{"compound": "BiSn2Te2", "space_group": "R3m, #160", "system": "compare: mixture", "method": "RPBE against the same mixture", "energy above the competing-phase mixture (RPBE) [meV/atom]": 167}
{"compound": "perovskite-type LuRh3B", "method": "r2SCAN+rVV10", "remark": "the magnetic order is undecided", "magnetization M [μB per atom]": 0.1}
{"compound": "1T-hafnium diselenide", "system": "temperature: 300", "method": "Boltzmann equation in PET-OMAD (on a structure that the potential relaxed and DFT didn't)", "Λ50 at 300 K (phonon BTE, MLIP) [nm]": 42.5}
{"compound": "hafnium tritelluride (HfTe3)", "space_group": "Cmcm, #63", "method": "rev-vdW-DF2", "magnetization M [μB per atom]": 0.0}
{"compound": "ScGeS3", "space_group": "R-3, #148", "method": "HSE06", "calculated min. direct gap [eV]": 2.11}
{"compound": "ZnGa2", "space_group": "P4/mmm, #123", "method": "r2SCAN", "heat of formation [eV per atom]": 0.1}
{"compound": "ZnAl2GeN4", "space_group": "Cmc21", "method": "r2SCAN+rVV10", "magnetization M [μB per atom]": 0.0}
{"compound": "Ta3TeSe5", "space_group": "Cm, #8", "method": "r2SCAN+rVV10, from the Fermi surface", "average plasma frequency [eV]": 2.01}
{"compound": "TlTh2Te6", "space_group": "Immm", "method": "r2SCAN+rVV10", "width of the photon-energy interval showing hyperbolic behaviour [eV]": 1.10, "C*": 5, "perceptual lightness L*": 64, "red–green coordinate a*": 2, "CIE 1976 colour parameter b*": -5, "minimum plasma energy over polarizations [eV]": 0.23}
{"compound": "Lu2CdTe4", "space_group": "Fd-3m, #227", "method": "r2SCAN+rVV10", "remark": "without LO-TO splitting", "top zone-centre optical mode [cm-1]": 166}
{"compound": "ThIrAu", "space_group": "P4/nmm", "method": "r2SCAN", "volume [Å^3/atom]": 21}
{"compound": "Ca8Si17O36F12", "space_group": "P2", "method": "a learned potential, harmonic, on a structure that the potential relaxed and DFT didn't", "wavenumber of the lowest-lying q = 0 optical phonon computed with an ML potential (negative for an unstable mode) [cm-1]": 33, "ML-potential frequency of the top Gamma-point phonon excluding the LO shift [cm-1]": 1249, "lowest phonon frequency at cell-doubling wavevectors from a machine-learning potential (negative if imaginary) [cm-1]": 17, "frequency of the most unstable phonon mode with a machine-learned interatomic potential (negative, or 0 if all modes are stable) [cm-1]": 0, "maximum phonon frequency (machine-learning potential) [cm-1]": 1262, "MLIP-predicted mean phonon wavenumber [cm-1]": 483}
{"compound": "hexagonal ZrP", "space_group": "P63/mmc", "method": "PBEsol", "magnetization M [μB per atom]": 0.0}
{"compound": "CsKSn2O3", "space_group": "Cm, #8", "method": "r2SCAN", "ε∞": 4.39, "lowest zone-center optical phonon frequency [cm-1]": 44, "highest zone-centre vibrational frequency including the LO shift [cm-1]": 688}
{"compound": "rubidium auride (RbAu)", "space_group": "P-1, #2", "observed": "RbAu (CsCl type, Pm-3m): density = 6.78 g/cm³", "method": "r2SCAN", "ρ [g/cm^3]": 6.96, "decomposition energy ΔEd (compound minus competing phases) [meV/atom]": 29, "cohesive energy of the solid [eV per atom]": 2.39, "DOS(EF) [per eV per atom]": 0.03}
{"compound": "LiInI", "space_group": "C2/m", "method": "r2SCAN+rVV10, from the optical spectrum", "conduction-electron plasma energy [eV]": 4.57}